Simulation summary

orthorhombic InScYN3 (space group Imm2)
functional: PBE
bulk modulus K: 167 GPa

trigonal Mo3Zr3C4Si2 (space group P-3m1)
functional: SevenNet-l3i5 (machine-learned potential)
bulk modulus K: 199 GPa